Simulation summary

Crystal  System  Theory  Remark  Result
two-atom system of uncharged C and Sc in free space  zero of energy at infinitely separated atoms, lowest electronic state obtained  scalar-relativistic r2SCAN  not checked against measurements  interaction energy ΔE_int at 0.8 Å 61.09 eV; interaction energy ΔE_int at 0.9 Å 33.75 eV; interaction energy ΔE_int at 1 Å 18.15 eV; interaction energy ΔE_int at 1.1 Å 9.232 eV; interaction energy ΔE_int at 1.2 Å 3.996 eV; interaction energy ΔE_int at 1.3 Å 0.773 eV
two-atom system of uncharged Al and Cl in free space  zero of energy at infinitely separated atoms, lowest electronic state obtained  scalar-relativistic LDA  not checked against measurements  interaction energy ΔE_int at 0.125 Å 11121.8 eV; interaction energy ΔE_int at 0.15 Å 8143.1 eV; interaction energy ΔE_int at 0.2 Å 4725.0 eV; interaction energy ΔE_int at 0.25 Å 2966.8 eV; interaction energy ΔE_int at 0.3 Å 1996.7 eV; interaction energy ΔE_int at 0.35 Å 1428.8 eV
two-atom system of uncharged Na and Ga in free space  zero of energy at infinitely separated atoms, lowest electronic state obtained  scalar-relativistic MP2  not checked against measurements  interaction energy ΔE_int at 1 Å 54.84 eV; interaction energy ΔE_int at 1.1 Å 34.97 eV; interaction energy ΔE_int at 1.2 Å 23.13 eV; interaction energy ΔE_int at 1.3 Å 15.83 eV; interaction energy ΔE_int at 1.4 Å 11.13 eV; interaction energy ΔE_int at 1.5 Å 7.977 eV
two-atom system of uncharged Be and Ge in free space  zero of energy at infinitely separated atoms, lowest electronic state obtained  scalar-relativistic ωB97M-V  not checked against measurements  interaction energy ΔE_int at 0.8 Å 62.12 eV; interaction energy ΔE_int at 0.9 Å 40.61 eV; interaction energy ΔE_int at 1 Å 27.45 eV; interaction energy ΔE_int at 1.1 Å 18.92 eV; interaction energy ΔE_int at 1.2 Å 13.21 eV; interaction energy ΔE_int at 1.3 Å 8.900 eV
an isolated pair of neutral Mg and K atoms  lowest electronic state found, relative to the separate atoms  scalar-relativistic MP2  not checked against measurements  interaction energy ΔE_int at 1.5 Å 13.38 eV; interaction energy ΔE_int at 1.6 Å 10.04 eV; interaction energy ΔE_int at 1.8 Å 6.129 eV; interaction energy ΔE_int at 2 Å 4.033 eV; interaction energy ΔE_int at 2.2 Å 2.680 eV; interaction energy ΔE_int at 2.4 Å 1.754 eV
two-atom system of uncharged Nb and In in free space  zero of energy at infinitely separated atoms, lowest electronic state obtained  scalar-relativistic MP2  not checked against measurements; less sure, as one determinant describes the pair poorly  interaction energy ΔE_int at 1.8 Å 8.803 eV
an isolated pair of neutral Na and Pd atoms  lowest electronic state found, relative to the separate atoms  scalar-relativistic LDA  not checked against measurements  interaction energy ΔE_int at 0.5 Å 982.1 eV; interaction energy ΔE_int at 0.6 Å 550.1 eV; interaction energy ΔE_int at 0.7 Å 327.0 eV; interaction energy ΔE_int at 0.8 Å 202.8 eV; interaction energy ΔE_int at 0.9 Å 128.5 eV; interaction energy ΔE_int at 1 Å 81.64 eV
an isolated pair of neutral Ar atoms  lowest electronic state found, relative to the separate atoms  scalar-relativistic MP2  the same calculation in r2SCAN missed its lab check on noble gases' repulsion below 80 eV  interaction energy ΔE_int at 2 Å 4.446 eV; interaction energy ΔE_int at 2.2 Å 2.229 eV; interaction energy ΔE_int at 2.4 Å 1.077 eV; interaction energy ΔE_int at 2.6 Å 0.497 eV; interaction energy ΔE_int at 2.8 Å 0.214 eV; interaction energy ΔE_int at 3 Å 0.080 eV
two-atom system of uncharged He and Co in free space  zero of energy at infinitely separated atoms, lowest electronic state obtained  scalar-relativistic Hartree-Fock  not checked against measurements  interaction energy ΔE_int at 0.6 Å 71.07 eV; interaction energy ΔE_int at 0.7 Å 43.88 eV; interaction energy ΔE_int at 0.8 Å 27.88 eV; interaction energy ΔE_int at 0.9 Å 18.08 eV; interaction energy ΔE_int at 1 Å 12.01 eV; interaction energy ΔE_int at 1.1 Å 8.269 eV
an isolated pair of neutral Ge and Cs atoms  lowest electronic state found, relative to the separate atoms  scalar-relativistic PBE0  not checked against measurements  interaction energy ΔE_int at 1.3 Å 64.23 eV; interaction energy ΔE_int at 1.4 Å 44.50 eV; interaction energy ΔE_int at 1.5 Å 30.79 eV; interaction energy ΔE_int at 1.6 Å 21.24 eV; interaction energy ΔE_int at 1.8 Å 9.956 eV; interaction energy ΔE_int at 2 Å 4.452 eV
isolated Mo⁰–Mo⁰ atom pair  zero of energy at infinitely separated atoms, lowest electronic state obtained  scalar-relativistic r2SCAN  not checked against measurements  interaction energy ΔE_int at 0.7 Å 861.3 eV; interaction energy ΔE_int at 0.8 Å 515.7 eV; interaction energy ΔE_int at 0.9 Å 303.4 eV; interaction energy ΔE_int at 1 Å 178.1 eV; interaction energy ΔE_int at 1.1 Å 104.5 eV; interaction energy ΔE_int at 1.2 Å 60.55 eV
an isolated pair of neutral C and Bi atoms  lowest electronic state found, relative to the separate atoms  scalar-relativistic CCSD(T)  not checked against measurements; lacks spin-orbit coupling, which matters here  interaction energy ΔE_int at 0.8 Å 170.5 eV; interaction energy ΔE_int at 0.9 Å 107.0 eV; interaction energy ΔE_int at 1 Å 67.90 eV; interaction energy ΔE_int at 1.1 Å 42.75 eV; interaction energy ΔE_int at 1.2 Å 26.14 eV; interaction energy ΔE_int at 1.3 Å 15.09 eV